Simulation summary

When Br1 Ce1 Cs2 I5 (space group Cm) is calculated with r2SCAN, the mean Cs–neighbor distance (12 nearest neighbors) is 4.195 Å.